InGaO3 [R-3, no. 148] (strained +3.38% in shear between [1-100] and [11-20]) was studied in PBE (remark: doubtful), where its reciprocal of the direction-averaged inverse hole effective mass equals 1.535 m_0. tetragonal BaTiO3 [P4mm, no. 99] (under 5 GPa) was studied in MS2 (remark: doubtful), where its reciprocal of the direction-averaged inverse hole effective mass equals 1.152 m_0. LiMnRhO4 [Imma, no. 74] (+1% uniaxial strain parallel to [100]) was studied in PBEsol, where its reciprocal of the direction-averaged inverse hole effective mass equals 1.510 m_0, its maximum local spin moment equals 2.456 Bohr magnetons, its strain energy equals 0.602 meV/atom and its uniaxial stress (tension positive) equals 1.999 GPa. CdGe2I6 [P-3m1, no. 164] (+3% biaxial strain parallel to (0001)) was studied in LDA (remark: doubtful), where its reciprocal of the direction-averaged inverse hole effective mass equals 0.670 m_0. InGaAl2N4 [P3m1, no. 156] was studied in r2SCAN, where its reciprocal of the direction-averaged inverse hole effective mass equals 0.694 m_0. Within PBEsol, CdZnTi2O6 [R3, no. 146] ((0001) in-plane biaxial strain of +1%, no out-of-plane cell relaxation) (remark: doubtful) is found to have a reciprocal of the direction-averaged inverse hole effective mass of 1.826 m_0. SnF2Br2 [Cmmm, no. 65] (-1.2% biaxial strain parallel to (010)) was studied in GLLB-SC (remark: doubtful), where its reciprocal of the direction-averaged inverse hole effective mass equals 3.085 m_0. HfZrSi2O8 [I-4m2, no. 119] (strained +6.75% in shear between [110] and [001]) was studied in PBE (remark: doubtful), where its reciprocal of the direction-averaged inverse hole effective mass equals 2.367 m_0. Within r2SCAN, Rb2SnAs2 [Ibam, no. 72] is found to have a reciprocal of the direction-averaged inverse hole effective mass of 1.162 m_0. RbCuTiN2 [P-4m2, no. 115] (-1.5% uniaxial strain parallel to [100]) was studied in r2SCAN, where its reciprocal of the direction-averaged inverse hole effective mass equals 1.410 m_0, its strain energy equals 1.827 meV/atom and its uniaxial stress (tension positive) equals -2.224 GPa. Within PBEsol, Mg3CdO4 [Pm-3m, no. 221] (+2% biaxial strain parallel to (001)) is found to have a reciprocal of the direction-averaged inverse hole effective mass of 0.601 m_0, a strain energy of 6.515 meV/atom and a mean in-plane stress (negative in compression) of 4.897 GPa. GeSi3 [P3m1, no. 156] (+3% biaxial strain parallel to (0001)) was studied in GFN1-xTB (tight binding), where its reciprocal of the direction-averaged inverse hole effective mass equals 0.318 m_0, its strain energy equals 20.38 meV/atom and its mean in-plane stress (negative in compression) equals 4.508 GPa. InSc3N4 [P-6m2, no. 187] (strained +2.25% in shear between [11-20] and [0001]) was studied in PBE, where its reciprocal of the direction-averaged inverse hole effective mass equals 0.286 m_0, its strain energy equals 2.400 meV/atom and its shear stress equals 2.442 GPa. Within SCAN, MgCl2 [P4_2/mnm, no. 136] ((001) in-plane biaxial strain of +2%, no out-of-plane cell relaxation) is found to have a reciprocal of the direction-averaged inverse hole effective mass of 1.570 m_0, a strain energy of 5.146 meV/atom and a mean in-plane stress (negative in compression) of 1.858 GPa. Si2GeO6 [C2] was studied in WC (remark: doubtful), where its reciprocal of the direction-averaged inverse hole effective mass equals 3.494 m_0. Within RPBE, CdZn2S3 [P3m1, no. 156] is found to have a reciprocal of the direction-averaged inverse hole effective mass of 0.529 m_0.